crystal; space group; case; measured; theory; remark; result
TmPtAs; P63/mmc; -; -; DFT-r2SCAN; -; volume 19.4 Å³ per atom
tetragonal TaVO5; P4/nmm, #129; -; -; DFT-PBEsol; -; magnetic moment 0.00 μB per atom
Bi2ZnTiO6; I4mm; (110) surface; -; band alignment in G0W0 (on r2SCAN's bands); -; "ionisation energy by G0W0 6.21 eV; electron affinity by G0W0 at the most stable face 3.45 eV"
BaPt; P63/mmc; (10-10) surface; -; r2SCAN+rVV10; -; surface energy 0.74 J/m²
tetragonal BiOCl; P4/nmm; -; -; r2SCAN+D4; -; electron effective mass 0.37 electron masses
Si: silicon with 3 C, 1 O and 1 H added, in charge state −1, structure 7e0282; -; -; -; our DFT code (PBEsol); -; energy from the start -2.49 eV
TlEr3(C2O4)2(HPO3)4·8H2O; P1; -; -; DFT-r2SCAN; 4f moments left out; magnetic moment 0.00 μB per atom
orthorhombic Rb2P2S6; Immm, #71; -; -; r2SCAN+rVV10; -; formation energy -0.82 eV per atom
B19 TiAu; Pmma, #51; -; -; r2SCAN+rVV10; -; magnetic moment 0.00 μB per atom
hexagonal LiB; P63/mmc, #194; -; -; DFT-PBE; -; formation energy -0.17 eV per atom
trigonal HfTl(0001); P-3m1, #164; -; -; DFT-r2SCAN; -; surface energy 0.24 J/m²
rhombohedral MgRh2Sn3; R3m, #160; -; -; DFT-r2SCAN; -; magnetic moment 0.00 μB per atom
Ni4Ga5Sn; P3m1; -; -; DFT-r2SCAN; -; "shear modulus 70 GPa; Young's modulus 178 GPa"
orthorhombic NiSe2; Pnnm, #58; -; -; r2SCAN+rVV10; the magnetic order is undecided; "largest atomic moment 0.49 μB; magnetisation 0.09 T; size of the spin polarisation at Fermi level 16 %; lead of parallel spins over the best other order 1.7 meV per magnetic atom"
tetragonal TiGeSi2O8; P-4m2, #115; -; -; r2SCAN+rVV10; -; "hole mass in the heaviest direction 5.37 mₑ; holes' distance to the next band at their edge 0.21 eV; electrons' least distance to the next band, among the states near their edge 0.49 eV; holes' least distance to the next band, among the states near their edge 0.00 eV"
Li2Ac3Rh7; P63/mmc; (0001) surface; -; DFT-r2SCAN; -; surface energy 1.08 J/m²
CsGeI3; R3m; -; band gap = 1.6 eV; DFT-HSE06; -; calculated least direct gap 1.09 eV
trigonal NpCu2As2; P-3m1, #164; -; -; DFT-r2SCAN; the magnetic order is undecided; "largest atomic moment 3.48 μB; magnetisation 0.43 T; size of the spin polarisation at Fermi level 9 %; lead of parallel spins over the best other order 0.0 meV per magnetic atom"
Tl2Zn3Te4; C222; -; -; r2SCAN+rVV10; -; "density 6.98 g/cm³; energy above competing phases 70 meV/atom; cohesive energy 2.59 eV/atom"
monoclinic Ca2YPt; P21/c, #14; -; -; DFT-r2SCAN; -; volume 30.9 Å³ per atom
monoclinic CuPO4; C2/c, #15; -; -; DD-r2SCANH with spin-orbit coupling; -; excess of the least direct gap over the band gap by DD-r2SCANH 0.00 eV
NV⁻ centre with a double Ge cap in 3C-SiC strained by (0, +0.6, 0)% at a ¹³C abundance of 2.955% and a ²⁹Si abundance of 0.5%; -; -; -; VASP (HSE06) and PyCCE; -; "nuclear memories per centre 0.429; Ramsey time T2* 2.64 µs; Hahn-echo time T2 1.38 ms"
monoclinic VMoOsRh(001); P2/m, #10; -; -; learned potential, on a structure that it relaxed and DFT didn't; -; "adsorption energy of H by a learned potential, which relaxed the structure -0.82 eV; adsorption energy of N by a learned potential, which relaxed the structure -0.96 eV; adsorption energy of H less that of N by a learned potential, which relaxed the structure 0.15 eV"
orthorhombic Ba3PtO(110); Cmcm, #63; -; -; r2SCAN+rVV10; -; work function 2.60 eV